Calculated properties

Formula	Space group	System	Functional	Result
Zr2Nb2CN	P4mm	W substituting for Nb (next to 4 C and 1 N), 1 in 8	DFT (LDA)	density of states within about 0.4 eV of the Fermi energy 0.732 states/eV per atom
TaNb2Mo5	I4/mmm	neutral H interstitial, 32-atom cell	hybrid DFT (HSE06)	density of states within about 0.4 eV of the Fermi energy 0.438 states/eV per atom
MoN	P63/mmc	Au substituting for Mo (site 2 of 2), 1 in 16	HSE12	density of states within about 0.4 eV of the Fermi energy 0.267 states/eV per atom
FePtPdNi	Amm2, #38	neutral platinum-on-nickel antisite defect (Pt_Ni) (site 1 of 2), calculated in a cell of 32 atoms	BEEF-vdW	density of states within about 0.4 eV of the Fermi energy 0.949 states/eV per atom; electron spin polarization in an energy window around EF -56.75 %; total spin moment per cell 36.33 Bohr magnetons; largest on-site spin moment 3.130 Bohr magnetons
Ir5Ge7	I4mm	-	DFT-PBEsol	density of states within about 0.4 eV of the Fermi energy 0.388 states/eV per atom
TiNbMo	P3m1, #156	-	DFT-PBEsol	density of states within about 0.4 eV of the Fermi energy 1.143 states/eV per atom
YbCuAl2	C2/m, #12	substitutional scandium on the ytterbium site (Sc_Yb) (20-fold site), substituted fraction x = 1/9	N12	density of states within about 0.4 eV of the Fermi energy 0.428 states/eV per atom
Zr2Ta3Si4	P21/c, #14	-	r2SCAN+rVV10	density of states within about 0.4 eV of the Fermi energy 0.332 states/eV per atom
Mg2MnRh3	P4/mmm, #123	neutral manganese-on-rhodium antisite defect (Mn_Rh) (8-fold site), calculated in a cell of 24 atoms	DFT-PBEsol	density of states within about 0.4 eV of the Fermi energy 0.698 states/eV per atom; electron spin polarization in an energy window around EF -6.37 %; total spin moment per cell 4.349 Bohr magnetons; largest on-site spin moment 3.767 Bohr magnetons
Nb2Pt9Au	P4/mmm, #123	-	hybrid DFT (HSE06)	density of states within about 0.4 eV of the Fermi energy 0.353 states/eV per atom
Sc4Pt2CuCd	C2/m	-	r2SCAN+SOC	density of states within about 0.4 eV of the Fermi energy 0.576 states/eV per atom
HfCuAl2	P4/mmm, #123	substitutional titanium on the hafnium site (Ti_Hf), substituted fraction x = 1/8	HISS	density of states within about 0.4 eV of the Fermi energy 0.274 states/eV per atom